First-principles data

With hybrid DFT (HSE06), we obtain for monoclinic HfSnS4 [P21/m, #11] a calculated band gap of 0.8 eV.
Calculations on monoclinic Sn4Ge3Si5 [Cm, #8] (+1% biaxial strain in the (010) plane) with DFT (r2SCAN) yield a density of states within about 0.4 eV of the Fermi level of 0.040 states/eV per atom.
With SCAN, we obtain for monoclinic TaWMo2 [P2/m, #10] a density of states within about 0.2 eV of the Fermi level of 0.383 states/eV per atom and a mean Fermi velocity of 7.788 10⁵ m/s.
Calculations on Ti2HfCN2 [P3m1] (-1.2% biaxial strain in the (0001) plane) with DFT (PBEsol) yield a density of states within about 0.2 eV of the Fermi level of 0.346 states/eV per atom, an energy relative to the unstrained cell of 5.330 meV/atom and a mean in-plane stress, positive in tension of -6.907 GPa.